{"compound": "zinc-blende SiGe", "method": "r2SCAN", "relative total energy (I-4m2 phase taken as zero) [meV/atom]": -432.2}